{"compound": "tetragonal V₂Ir₃Ga", "space_group": "P4/mmm", "method": "HSE", "DOS within ~0.2 eV of E_F [states/eV per atom]": 0.603}
{"compound": "monoclinic GaAlS₂Se", "space_group": "Cm", "method": "GGA-PBEsol", "mean atomic volume [Å^3/atom]": 22.4}
{"compound": "triclinic Sn₅Pb₃O₁₂", "space_group": "P1", "method": "mBEEF", "remark": "doubtful: it includes the strain energy of another functional's geometry", "formation energy from the elements [eV per atom]": -1.32}
{"compound": "monoclinic Au₂GeO₃", "space_group": "Cc", "method": "optB88-vdW", "mean atomic volume [Å^3/atom]": 15.7}
{"compound": "tetragonal Ba₂SrAg", "space_group": "P4mm", "method": "GGA-PBEsol", "bulk resistivity at room temperature [μΩ·cm]": 61.4}
{"compound": "orthorhombic Nb₄TeS", "space_group": "Imma", "method": "DFT-LDA", "DOS within ~0.4 eV of E_F [states/eV per atom]": 0.642}
{"compound": "orthorhombic AgRhGeS₄", "space_group": "Imma", "method": "PBE0-1/3", "calculated E_g [eV]": 2.65}
{"compound": "MnP-type NiSi", "system": "biaxial ε_∥ = +1.5%, (001) plane", "method": "LAK", "DOS within ~0.2 eV of E_F [states/eV per atom]": 0.287, "E_strain [meV atom⁻¹]": 4.965, "average in-plane stress (tensile positive) [GPa]": 3.853}
{"compound": "trigonal HfTi₂SiC₄", "space_group": "P3m1", "method": "optB88-vdW", "harmonic mean of the directional hole effective masses [mₑ]": 1.225}
{"compound": "monoclinic SbNbO₄", "space_group": "P2₁/c", "method": "r²SCAN", "average ε_∞": 5.220, "n_avg (long-wavelength limit, mean over directions)": 2.285, "experiment": "SbNbO4 (stibiocolumbite, Pna21): refractive index = 2.3977 (single crystal, at 589 nm, least principal value)"}
{"compound": "cubic BaAsO₃", "space_group": "Fm3̄m", "method": "MACE-MPA-0+D3(BJ) (machine-learned potential)", "formation energy from the elements [eV per atom]": -2.10}
{"compound": "tetragonal SrSeO₄", "space_group": "I4₁/a", "system": "biaxial ε_∥ = -1.5%, (001) plane", "method": "GGA-PBEsol", "lowest zone-center optical phonon frequency (negative if imaginary) [cm⁻¹]": 100.3, "average ε_∞": 3.227, "n_avg (long-wavelength limit, mean over directions)": 1.796, "n_e − n_o": -0.014}
{"compound": "rhombohedral Lu₂NS", "space_group": "R3m", "method": "BEEF-vdW", "mean atomic volume [Å^3/atom]": 16.8}
{"compound": "tetragonal Zn₃S₂Te", "space_group": "I4̄m2", "system": "biaxial ε_∥ = +3.6%, (001) plane", "method": "PET-OMat-S (machine-learned potential)", "mean atomic volume [Å^3/atom]": 23.8}
{"compound": "orthorhombic Rh₂PtCuAl₄", "space_group": "C222", "method": "r2SCAN+SOC", "DOS within ~0.2 eV of E_F [states/eV per atom]": 0.297}
{"compound": "trigonal ZrTa₂Mo₆", "space_group": "P3̄1m", "method": "GGA-PBEsol", "lowest zone-center optical phonon frequency (negative if imaginary) [cm⁻¹]": 117.1, "basal-plane resistivity due to electron-phonon scattering at 300 K [μΩ·cm]": 7.076, "phonon-limited electrical resistivity ρ_c at 300 K [μΩ·cm]": 7.016, "electron-phonon coupling constant λ": 0.324, "electronic mean free path at T = 300 K [nm]": 12.01}
{"compound": "NiWF6", "space_group": "R-3", "method": "HSE", "maximum atom-resolved spin moment [μB]": 1.792}
{"compound": "rhombohedral MgZn₄Se₃Te₂", "space_group": "R3m", "method": "RS-DDH+SOC", "calculated E_g [eV]": 1.33}
{"compound": "rhombohedral GaAlB₃N₅", "space_group": "R3m", "system": "biaxial ε_∥ = +1.5%, (0001) plane", "method": "r²SCAN", "lowest zone-center optical phonon frequency (negative if imaginary) [cm⁻¹]": 132.7, "average ε_∞": 4.831, "n_avg (long-wavelength limit, mean over directions)": 2.198, "n_e − n_o": -0.035}
{"compound": "orthorhombic MgPbTi₂O₆", "space_group": "Pmm2", "method": "PET-OMat-S (machine-learned potential)", "remark": "without LO-TO splitting", "top zone-centre optical mode [cm⁻¹]": 796}
{"compound": "orthorhombic In₃AlP₂As₂", "space_group": "Amm2", "system": "+0.5% uniaxial deformation along [001]", "method": "HSE", "lowest zone-center optical phonon frequency (negative if imaginary) [cm⁻¹]": 49.03}
{"compound": "rhombohedral VW₄", "space_group": "R3̄m", "method": "PET-OMAD-S (machine-learned potential)", "lowest zone-center optical phonon frequency (negative if imaginary) [cm⁻¹]": 154.8}
{"compound": "rhombohedral Cd₂Zn₃Se₃Te₂", "space_group": "R3m", "system": "+1% biaxial strain parallel to (112̄0), zero out-of-plane strain", "method": "Stillinger-Weber (force field)", "lowest zone-center optical phonon frequency (negative if imaginary) [cm⁻¹]": 34.76}
{"compound": "CaTi2O4", "space_group": "Cmcm", "method": "GGA-PBEsol", "DOS within ~0.4 eV of E_F [states/eV per atom]": 0.410}